Simulation summary

| crystal | space group | method | remark | energy of formation [eV per atom] |
|---|---|---|---|---|
| Mg13Mn | #12 | DFT (PBEsol) | not the ground state | 0.07 |
| Pd3TiZn2 | #123 | r2SCAN meta-GGA | - | -0.60 |